When the reaction Ga* + 3 F* + 2 HCOOH(g) → Ga vacancy + GaF(HCOO)2(g) + 2 HF(g) at a top Ga atom (originally bonded to 6 F) on GaF3(01-12) at its sixfold site (2.01 nm² cell) is calculated with RPBE//r²SCAN+rVV10 (remark: r2SCAN+rVV10 missed its lab check on which materials etch), the overall reaction energy per atom removed is 1.84 eV. We ran r²SCAN+rVV10 on the etch reaction SnF4(s) + 4 HNMe2(g) → Sn(NMe2)4(g) + 4 HF(g) of bulk SnF4 [I4/mmm] and found that its overall reaction energy per atom removed is 4.51 eV. When the reaction Al* + 3 F* + PEt3(g) → AlF3(PEt3)(g) at the added Al atom (originally bonded to 5 F) on α-AlF3(01-12) with one added AlF3 unit (1.92 nm² cell) is calculated with ωB97M-V//r²SCAN+rVV10 (remark: not checked against measurements), the overall reaction energy per atom removed is 1.67 eV. We ran rev-vdW-DF2//r²SCAN+rVV10 on the reaction Cu* + 2 HCl(g) + TMEDA(g) → Cu vacancy holding 2 H + CuCl2(TMEDA)(g) (TMEDA = tetramethylethylenediamine) at a top Cu atom (originally bonded to 3 O) on clean CuO(111) (surface unit cell of 1.39 nm²) (remark: not checked against measurements; another spin state is close in energy; its electronic state is in doubt; r2SCAN+rVV10 distorts this crystal's cell) and found that its overall reaction energy per atom removed is -1.91 eV. When the etch reaction ZnF2(s) + Hdmae(g) → ZnF(dmae)(g) + HF(g) (dmae = 2-dimethylaminoethoxide) of bulk ZnF2 [P42/mnm] is calculated with rev-vdW-DF2//r²SCAN+rVV10 (remark: only r2SCAN+rVV10 has a lab check's verdict), the overall reaction energy per atom removed is 1.91 eV. When the reaction Pd* + 2 Cl* + 2 HNMe2(g) → Pd vacancy + Pd(NMe2)2(g) + 2 HCl(g) at a top Pd atom (originally bonded to 4 Cl) on (110) surface of α-PdCl2 (surface unit cell of 1.55 nm²) is calculated with rev-vdW-DF2//r²SCAN+rVV10 (remark: r2SCAN+rVV10 missed its lab check on which materials etch), the overall reaction energy per atom removed is 5.02 eV. We ran r²SCAN+rVV10 on the reaction Zr* + 4 F* + H2O(g) → ZrF3(OH)(g) + HF(g) at the added Zr atom (originally bonded to 6 F) on (100) surface of β-ZrF4 with one ZrF4 unit added (surface unit cell of 1.54 nm²) (remark: this method missed its lab check on which materials etch) and found that its overall reaction energy per atom removed is 2.56 eV. We ran RPBE//r²SCAN+rVV10 on the etch reaction 1/2 La2O3(s) + 3 HCl(g) + NH3(g) → LaCl3(NH3)(g) + 1.5 H2O(g) of La2O3 bulk phase [P-3m1] (remark: only r2SCAN+rVV10 has a lab check's verdict; the last uptake includes an O atom's return to its site) and found that its overall reaction energy per atom removed is -1.57 eV. We ran r²SCAN+rVV10 on the reaction Ag* + Cl* + PMe3(g) → Ag vacancy + AgCl(PMe3)(g) at a top Ag atom (originally bonded to 4 Cl) on AgCl(100) (surface unit cell of 1.81 nm²) (remark: not checked against measurements; the whole slab distorted, so it may not be the real surface) and found that its overall reaction energy per atom removed is 0.94 eV. We ran rev-vdW-DF2//r²SCAN+rVV10 on the reaction Co* + 2 HCl(g) + 2 PMe3(g) → Co vacancy holding 2 H + CoCl2(PMe3)2(g) at a top Co atom (originally bonded to 5 O) on bare CoO(100) (1.42 nm² cell) (remark: not checked against measurements; a structure isn't fully relaxed; another spin state is close in energy; its electronic state is in doubt) and found that its overall reaction energy per atom removed is -3.40 eV. We ran HSE06-D3(BJ)//r²SCAN+rVV10 on the etch reaction PbF2(s) + HCl(g) → PbFCl(g) + HF(g) of bulk PbF2 [Fm-3m] (remark: only r2SCAN+rVV10 has a lab check's verdict) and found that its overall reaction energy per atom removed is 1.99 eV. We ran rev-vdW-DF2//r²SCAN+rVV10 on the reaction Ca* + 2 F* + 2 H2(g) → Ca vacancy + CaH2(g) + 2 HF(g) at a top Ca atom (originally bonded to 7 F) on CaF2(111) (1.52 nm² cell) (remark: r2SCAN+rVV10 missed its lab check on which materials etch) and found that its overall reaction energy per atom removed is 10.55 eV. When the etch reaction MnCl2(s) + 2 CH3OH(g) → Mn(OCH3)2(g) + 2 HCl(g) of MnCl2 bulk phase [R-3m] is calculated with RPBE//r²SCAN+rVV10 (remark: only r2SCAN+rVV10 has a lab check's verdict), the overall reaction energy per atom removed is 2.55 eV. We ran r²SCAN+rVV10 on the reaction Y* + 3 F* + 2 Ga(NMe2)3(g) → Y vacancy + YF(NMe2)2(g) + 2 GaF(NMe2)2(g) at a top Y atom (originally bonded to 3 O and 3 F) on F-covered bixbyite Y2O3(111) with 3.1 F atoms per nm² (surface unit cell of 1.94 nm²) (remark: this method missed its lab check on which materials etch) and found that its overall reaction energy per atom removed is 10.13 eV. When the reaction Hf* + 4 F* + Hacac(g) → Hf vacancy + HfF3(acac)(g) + HF(g) at a top Hf atom (originally bonded to 6 F; already out on the surface, 6.3 Å from its lattice site) on fluorinated (-111) facet of m-HfO2 carrying 18.3 F per square nanometre (1.31 nm² cell of a rebuilt version of the surface) is calculated with rev-vdW-DF2//r²SCAN+rVV10 (remark: r2SCAN+rVV10 missed its lab check on which materials etch; the surface has many rebuilt forms, and lower ones may exist; the surface is metastable, as it has a lower form), the overall reaction energy per atom removed is 1.84 eV. We ran RPBE//r²SCAN+rVV10 on the reaction Hf* + 4 F* + 4 HNMe2(g) → Hf vacancy + Hf(NMe2)4(g) + 4 HF(g) at a top Hf atom (originally bonded to 6 F) on amorphous HfOF2 (a-HfOF2) (surface unit cell of 1.39 nm²) (remark: r2SCAN+rVV10 missed its lab check on which materials etch; one site of one small amorphous model) and found that its overall reaction energy per atom removed is 5.98 eV. When the reaction La* + 3 Cl* + Htfac(g) → La vacancy + LaCl2(tfac)(g) + HCl(g) (tfac = trifluoroacetylacetonate) at a top La atom (originally bonded to 8 Cl) on LaCl3(10-10) (1.96 nm² cell) is calculated with HSE06-D3(BJ)//r²SCAN+rVV10 (remark: r2SCAN+rVV10 missed its lab check on which materials etch), the overall reaction energy per atom removed is 4.54 eV. We ran ωB97M-V//r²SCAN+rVV10 on the reaction Cu* + Cl* + 2 SMe2(g) → Cu vacancy + CuCl(SMe2)2(g) at a top Cu atom (originally bonded to 3 Cl) on CuCl(110) (surface unit cell of 1.60 nm²) (remark: not checked against measurements; the whole slab distorted, so it may not be the real surface) and found that its overall reaction energy per atom removed is 0.50 eV. We ran RPBE//r²SCAN+rVV10 on the reaction Sc* + 3 F* + 3 CF3COOH(g) → Sc vacancy + Sc(CF3COO)3(g) + 3 HF(g) at a top Sc atom (originally bonded to 5 F) on five-coordinate site of ScF3(100) (surface unit cell of 1.62 nm²) (remark: r2SCAN+rVV10 missed its lab check on which materials etch; includes a rearrangement of the surface; the vacancy's form may be peculiar to r2SCAN+rVV10) and found that its overall reaction energy per atom removed is 4.86 eV. We ran rev-vdW-DF2//r²SCAN+rVV10 on the reaction Sn* + 4 F* + 4 C2H6(g) → Sn vacancy + Sn(C2H5)4(g) + 4 HF(g) at a top Sn atom (originally bonded to 5 O and 1 F) on rutile-structured SnO2(110) after surface fluorination to 9.3 F/nm² (surface unit cell of 1.29 nm²) (remark: r2SCAN+rVV10 missed its lab check on which materials etch; sensitive to the slab's thickness) and found that its overall reaction energy per atom removed is 7.83 eV. When the etch reaction YF3(s) + 3 HBr(g) → YBr3(g) + 3 HF(g) of bulk YF3 [Pnma] is calculated with r²SCAN+rVV10, the overall reaction energy per atom removed is 4.79 eV. We ran HSE06-D3(BJ)//r²SCAN+rVV10 on the reaction Fe* + 2 Cl* + 2 Hhfac(g) → Fe vacancy + Fe(hfac)2(g) + 2 HCl(g) at a top Fe atom (originally bonded to 5 Cl) on FeCl2(10-14) (surface unit cell of 1.50 nm²) (remark: r2SCAN+rVV10 missed its lab check on which materials etch; includes a rearrangement of the surface; the vacancy's form may be peculiar to r2SCAN+rVV10) and found that its overall reaction energy per atom removed is 2.94 eV. We ran r²SCAN+rVV10 on the etch reaction SrF2(s) + PMe3(g) → SrF2(PMe3)(g) of SrF2 bulk phase [Fm-3m] and found that its overall reaction energy per atom removed is 3.85 eV. We ran ωB97M-V//r²SCAN+rVV10 on the reaction Ni* + 2 F* + TMEDA(g) → Ni vacancy + NiF2(TMEDA)(g) (TMEDA = tetramethylethylenediamine) at a top Ni atom (originally bonded to 5 F) on NiF2(110) (surface unit cell of 1.20 nm²) (remark: not checked against measurements; another spin state is close in energy) and found that its overall reaction energy per atom removed is 3.32 eV. When the etch reaction CoCl2(s) + 2 HNMe2(g) → Co(NMe2)2(g) + 2 HCl(g) of CoCl2 bulk phase [R-3m] is calculated with rev-vdW-DF2//r²SCAN+rVV10 (remark: only r2SCAN+rVV10 has a lab check's verdict), the overall reaction energy per atom removed is 3.54 eV. We ran RPBE//r²SCAN+rVV10 on the reaction Hf* + 4 F* + H2O(g) → Hf vacancy + HfF3(OH)(g) + HF(g) at a top Hf atom (originally bonded to 6 F) on HfF4(100) (surface unit cell of 1.52 nm²) (remark: r2SCAN+rVV10 missed its lab check on which materials etch) and found that its overall reaction energy per atom removed is 1.34 eV. When the etch reaction MgO(s) + 2 HCl(g) + 2 THF(g) → MgCl2(THF)2(g) + H2O(g) of MgO bulk phase [Fm-3m] is calculated with ωB97M-V//r²SCAN+rVV10 (remark: only r2SCAN+rVV10 has a lab check's verdict), the overall reaction energy per atom removed is -1.00 eV. When the etch reaction MgCl2(s) + 2 Hacnac(g) → Mg(acnac)2(g) + 2 HCl(g) (acnac = 4-iminopent-2-en-2-olate) of bulk MgCl2 [R-3m] is calculated with HSE06-D3(BJ)//r²SCAN+rVV10 (remark: only r2SCAN+rVV10 has a lab check's verdict), the overall reaction energy per atom removed is 2.30 eV. We ran HSE06-D3(BJ)//r²SCAN+rVV10 on the reaction In* + 3 F* + 2 Htfac(g) → In vacancy + InF(tfac)2(g) + 2 HF(g) (tfac = trifluoroacetylacetonate) at a top In atom (originally bonded to 6 F) on InF3(01-12) (surface unit cell of 1.17 nm²) (remark: r2SCAN+rVV10 missed its lab check on which materials etch) and found that its overall reaction energy per atom removed is 3.59 eV. We ran ωB97M-V//r²SCAN+rVV10 on the etch reaction CuBr(s) + TMEDA(g) → CuBr(TMEDA)(g) (TMEDA = tetramethylethylenediamine) of CuBr bulk phase [F-43m] (remark: only r2SCAN+rVV10 has a lab check's verdict) and found that its overall reaction energy per atom removed is 0.29 eV. When the reaction Zr* + 4 F* + 2 CH3CN(g) → Zr vacancy + ZrF4(CH3CN)2(g) at a top Zr atom (originally bonded to 6 F) on β-ZrF4 (100) surface (surface unit cell of 1.54 nm²) is calculated with ωB97M-V//r²SCAN+rVV10 (remark: not checked against measurements), the overall reaction energy per atom removed is 2.21 eV. We ran HSE06-D3(BJ)//r²SCAN+rVV10 on the reaction Ga* + 3 HCl(g) + DME(g) → Ga vacancy holding 3 H + GaCl3(DME)(g) (DME = 1,2-dimethoxyethane) at a top Ga atom (originally bonded to 3 O) on clean (010) facet of β-Ga2O3 (surface unit cell of 1.37 nm²) (remark: not checked against measurements; the surface is metastable, as it has a lower form) and found that its overall reaction energy per atom removed is -5.00 eV.